Computed values

With optB88-vdW//r2SCAN+rVV10, we obtain for the reaction Ru(tmm)(CO)3 → Ru(tmm)(CO)2* + CO (Ru(tmm)(CO)3 = tricarbonyl(trimethylenemethane)ruthenium) on 2×1-reconstructed Si(100) with both atoms of each dimer terminated by one H apiece (in-plane cell area 1.18 nm²) (remark: r2SCAN+rVV10 missed its lab check on barriers) an activation barrier (from the adsorbed state) of 1.59 eV and a transition-state energy (relative to the separated reactants) of 1.07 eV. With r2SCAN+rVV10, we obtain for the etch step (*O)2SiF(OH) + HCl(g) → (*O)SiClF(OH) + *OH (HCl breaking the Si-O back bond) on hydroxylated α-quartz SiO₂(0001) with 9.7 geminal silanols per nm² (1.44 nm² slab cell) (remark: this method missed its lab check on barriers; a higher saddle may lie on the way; the saddle covers only part of the step) an activation barrier (from the adsorbed state) of 1.70 eV, a transition-state energy (relative to the separated reactants) of 1.39 eV, a reverse barrier of 0.66 eV and an overall barrier (largest rise from any state to a later one) of 1.70 eV.